First-principles data

Formula, Symmetry, Case, Theory, Result
Ni2In3, P-3m1, +1.6% uniaxial strain along [11-20], r²SCAN+rVV10, "near-Fermi-level density of states (DOS, window half-width ≈ 0.2 eV) 0.315 states/eV per atom; strain energy Es 1.815 meV per atom; σ (uniaxial, tension positive) 2.044 GPa"
cubic Sn2Pd, "Fm-3m, #225", -, M06-SX, "near-Fermi-level density of states (DOS, window half-width ≈ 0.2 eV) 0.289 states/eV per atom; average Fermi velocity 12.77 10⁵ m/s"
tetragonal Zn2PdNiAs2, "P-4m2, #115", -1.5% strain applied along the [100] axis, HSE06, "near-Fermi-level density of states (DOS, window half-width ≈ 0.2 eV) 0.224 states/eV per atom; strain energy Es 0.759 meV per atom; σ (uniaxial, tension positive) -0.938 GPa"
tetragonal AgSr2Ba2, "P4/mmm, #123", at the lattice parameters of Ba2Sr2Cu, HSE06, "near-Fermi-level density of states (DOS, window half-width ≈ 0.2 eV) 0.902 states/eV per atom"
Zr3NiPdCuAl3, P-6, -, WC, "near-Fermi-level density of states (DOS, window half-width ≈ 0.2 eV) 0.620 states/eV per atom"
monoclinic ordered Ta0.5Nb0.5Pt, "C2/m, #12", under biaxial strain of +0.8% in the (001) plane, LDA, "near-Fermi-level density of states (DOS, window half-width ≈ 0.2 eV) 0.824 states/eV per atom"
cubic CdPdTi6, "Pm-3, #200", -, SCAN+rVV10, "near-Fermi-level density of states (DOS, window half-width ≈ 0.2 eV) 1.133 states/eV per atom"
monoclinic SnTiS2Se2, "Pm, #6", at 2 gigapascals, optB88-vdW, "near-Fermi-level density of states (DOS, window half-width ≈ 0.2 eV) 0.270 states/eV per atom"
tetragonal Ta2Se, "P4/nmm, #129", -, LDA, "near-Fermi-level density of states (DOS, window half-width ≈ 0.2 eV) 0.658 states/eV per atom"
tetragonal Mg2SrSi2, "I4/mmm, #139", -, LDA, "near-Fermi-level density of states (DOS, window half-width ≈ 0.2 eV) 0.330 states/eV per atom"
tetragonal GaZr2Mg2, "I4/mmm, #139", -, GGA-PBEsol, "near-Fermi-level density of states (DOS, window half-width ≈ 0.2 eV) 0.616 states/eV per atom; GH 35.03 GPa; VRH-averaged elastic modulus E 90.09 GPa; elastic constant C11 109.7 GPa; elastic constant C12 64.41 GPa; elastic constant C13 43.16 GPa"
tetragonal NbHf2C2N, "I4mm, #107", at the lattice parameters of Hf2ZrC2N, HISS+SOC, "near-Fermi-level density of states (DOS, window half-width ≈ 0.2 eV) 0.234 states/eV per atom"
tetragonal Cu3SbTe4, "I-42m, #121", -, r²SCAN, "near-Fermi-level density of states (DOS, window half-width ≈ 0.2 eV) 0.296 states/eV per atom"
tetragonal W4Al, "I4/m, #87", -, SG4, "near-Fermi-level density of states (DOS, window half-width ≈ 0.2 eV) 0.481 states/eV per atom"
Ca2PdAu, Fm-3m, -, OFR2, "near-Fermi-level density of states (DOS, window half-width ≈ 0.2 eV) 0.475 states/eV per atom; average Fermi velocity 6.713 10⁵ m/s"
tetragonal AuPt5, "P4/mmm, #123", -, r²SCAN, "near-Fermi-level density of states (DOS, window half-width ≈ 0.2 eV) 1.423 states/eV per atom"